Calculated properties

At the r²SCAN level, tetragonal Cr₄BC [P4/nbm, No. 125] (1/1 superlattice) shows a DOS within ~0.4 eV of EF of 0.773 states/eV per atom.
At the rev-vdW-DF2 level, Tl2Ag2SeS [P4mm] (1 + 1 superlattice) shows an average volume per atom of 24 Å^3/atom.
According to GGA-PBEsol, hexagonal Hf₃Zr₃FeSe₂ [P-62m, No. 189] (1/1 superlattice) has a heat of formation of -0.8 eV atom⁻¹.
According to RPA@r2SCAN, hexagonal WN₂ [P-6m2, No. 187] has a heat of formation of -0.2 eV atom⁻¹.
According to r²SCAN, trigonal YCu₃As₂ [P-3m1, No. 164] has a density of 7.332 g/cm3, a mean distance to the closest neighbouring atom of 2.549 angstrom, a lattice constant a of 4.089 angstrom, a lattice parameter c of 6.717 angstrom and an average distance from As to its 3 nearest neighbors of 2.459 angstrom.
According to r²SCAN, D0a TaNi₃ has a DOS within ~0.4 eV of EF of 0.583 states/eV per atom.
At the GGA-PBEsol level, hexagonal AgPtB [P-6m2, No. 187] (2/2 superlattice) shows an average volume per atom of 13 Å^3/atom.
According to DFT-LDA, tetragonal Cr₈InGa [P4/m, No. 83] (1/1 superlattice) (remark: not the ground state; doubtful) has a DOS within ~0.4 eV of EF of 0.727 states/eV per atom.
At the GGA-PBEsol level, triclinic Sc₆HfZr [P-1, No. 2] (2/2 superlattice) shows an average volume per atom of 23 Å^3/atom.
At the MS1 level, monoclinic Rb₂Al₂AsP [P2/m, No. 10] (1/1 superlattice) shows an electron effective mass of 0.44 mₑ.
According to GGA-PBEsol, trigonal V₄C₂SnGe [P-3m1, No. 164] (2/2 superlattice) has an average volume per atom of 12 Å^3/atom.
According to PET-OMat-S (machine-learned potential), monoclinic ScGaGeTe [P2/m, No. 10] (1/1 superlattice) has a heat of formation of -0.4 eV atom⁻¹.